DFT results

At the r²SCAN level, Sc2InBN4 (Pm) shows an electron effective mass m* of 0.21 m_0.
According to HSE06, Na2Ag3F4Br (Cm) has an electron effective mass m* of 0.44 m_0.
According to r2SCAN+D4, orthorhombic TeSe3O8 (Ama2, No. 40) has an electron effective mass m* of 0.70 m_0.
At the r²SCAN level, Ca2LaBiO6 (R-3) (remark: doubtful) shows an electron effective mass m* of 0.96 m_0.
According to PBEsol, tetragonal Hf2Rh2AsP (P-4m2, No. 115) has an electron effective mass m* of 0.31 m_0.
At the PBEsol+D3(BJ) level, monoclinic CsRbLi4I6 (C2/m, No. 12) shows an electron effective mass m* of 0.29 m_0.
According to AM05, rhombohedral CuScAl4O8 (R3m, No. 160) has an electron effective mass m* of 0.46 m_0.
According to LDA, RbK3Tl2I6 (C2) (remark: doubtful) has an electron effective mass m* of 0.36 m_0.
According to r²SCAN, monoclinic Ca3MgPNI2 (Pm, No. 6) has an electron effective mass m* of 0.50 m_0.
At the rev-vdW-DF2 level, trigonal AlSbSiSe (P3m1, No. 156) (remark: doubtful: two programs disagree under rev-vdW-DF2) shows an electron effective mass m* of 0.16 m_0.
According to r²SCAN, Zn4S2SeTe (I-4) has an electron effective mass m* of 0.16 m_0.
At the PBEsol level, orthorhombic In2SSe2 (Imm2, No. 44) shows an electron effective mass m* of 0.11 m_0.
According to PBEsol, orthorhombic PbSi5C6 (C222, No. 21) has an electron effective mass m* of 0.37 m_0.
According to WC, monoclinic CdZn4S2Te3 (Cm, No. 8) has an electron effective mass m* of 0.09 m_0.
At the revTPSS level, trigonal HfZrTi2S8 (P3m1, No. 156) shows an electron effective mass m* of 0.81 m_0.
According to SCAN, monoclinic ZrPt2S4Se2 (Cm, No. 8) (remark: doubtful: the cells may differ in a second way, such as a distortion that only some of them made, so their differences needn't come from the stated change) has an electron effective mass m* of 0.78 m_0.
At the HSE06 level, monoclinic In3Ga3P5Bi (Cm, No. 8) shows an electron effective mass m* of 0.07 m_0.
At the r2SCAN+rVV10 level, monoclinic VSi2I6 (C2/m, No. 12) shows an electron effective mass m* of 0.41 m_0.
According to r2SCAN+D3(BJ), monoclinic AuPS2 (Cm, No. 8) (remark: doubtful) has an electron effective mass m* of 0.37 m_0.
According to PBEsol, hexagonal ScAuO2 (P63/mmc, No. 194) (under biaxial strain of +0.5% in the (0001) plane) (remark: doubtful) has an electron effective mass m* of 0.63 m_0.
According to r2SCAN+rVV10, triclinic Li2Sr2BrCl5 (P1, No. 1) has an electron effective mass m* of 0.42 m_0.
According to PBEsol, monoclinic Au2GeSe3 (Cc, No. 9) has an electron effective mass m* of 0.30 m_0.
At the M11-L level, tetragonal Sr3Sc2O5Te (P4/mmm, No. 123) shows an electron effective mass m* of 0.54 m_0.
At the vdW-DF2 level, hexagonal AlGa3O4F4 (P-6m2, No. 187) shows an electron effective mass m* of 0.31 m_0.
According to r²SCAN, orthorhombic LaCuHfS4 (Imma, No. 74) has an electron effective mass m* of 0.30 m_0.
According to MS0, Fr2SbIBr4 (I4mm) (remark: doubtful) has an electron effective mass m* of 1.83 m_0.
According to PBEsol+U, hexagonal BaPdO3 (P63/mmc, No. 194) has an electron effective mass m* of 0.96 m_0.
According to TM, orthorhombic KCaClBr2 (Cmcm, No. 63) has an electron effective mass m* of 0.73 m_0.
According to TASK, triclinic PtO2F2 (P-1, No. 2) has an electron effective mass m* of 2.44 m_0.
At the LDA level, Mg2BrI3 (Pm) (remark: doubtful) shows an electron effective mass m* of 0.27 m_0.
According to r²SCAN, orthorhombic BaMgN12 (F222, No. 22) has an electron effective mass m* of 0.79 m_0.
According to r²SCAN, tetragonal Ga5NAs4 (I-4, No. 82) has an electron effective mass m* of 0.06 m_0.